Simulation summary

Crystal, Symmetry, System, Functional, Remark, Surface formation energy [J/m2]
ScZrSnC (11-20), P63mc, 5.0 Å film, DFT (PBEsol), -, 1.99
Co4Pt5Zn, P4/mmm, "(110) surface, 7.6 Å film", MACE-MPA-0 (machine-learned potential), -, 1.92
La2Pd6P, R-3m, "(0001) surface, 11.3 Å film", MACE-MPA-0 (machine-learned potential), -, 1.00
Mg4Y3Cu2 (1 0 0), C2/m, 7.7 Å film, HSE06 hybrid DFT, doubtful: it includes the strain energy of another functional's geometry, 0.94
Ti5Ni7 (10-10), P-3m1, 8.2 Å film, HSE06 hybrid DFT, doubtful: it includes the strain energy of another functional's geometry, 2.16
LuAgTe2, P-421m, "(100) surface, 10.3 Å film", r2SCAN+SOC, doubtful: it includes the strain energy of another functional's geometry, 0.47
IrCo (10-11), R-3m, 9.1 Å film, PET-OMat-S (machine-learned potential), "doubtful: the cells may differ in a second way, such as a distortion that only some of them made, so their differences needn't come from the stated change", 2.31
lithium azide (LiN3), -, "(0 1 0) surface plane, 11.5 Å film", PET-OMat-S (machine-learned potential), -, 0.14
Pb5SSe3Te (1 0 0), I4mm, 8.7 Å film, HISS, doubtful: it includes the strain energy of another functional's geometry, 0.21
CuGaAl (1 0 0), P4/nmm, 4.1 Å film, BEEF-vdW, doubtful: it includes the strain energy of another functional's geometry, 0.98
Ta2PtAl3 (10-10), P63/mmc, 13.4 Å film, r2SCAN meta-GGA, -, 2.16
SrCa2Pd2 (1 0 0), P4/mbm, 7.9 Å film, r2SCAN+SOC, -, 0.55